{"formula": "low-cristobalite SiO2(101) (single-silanol coverage: 4.9 nm⁻²)", "case": "band of the O-H stretch of OH bonded to Hf (one mode per cell) at the reacting site after the step O-HfI3* + H2O → O-HfI2(OH)* + HI (earlier: HfI4 binds at O-H and loses I as HI), 1.6 nm² surface cell", "xc": "r²SCAN+rVV10", "remark": "the product may have lower forms", "average length of the bonds undergoing the stretching vibration [angstrom]": 0.962, "longitudinal interatomic force constant (Cartesian IFC) of the bond [eV/Å²]": 49.6}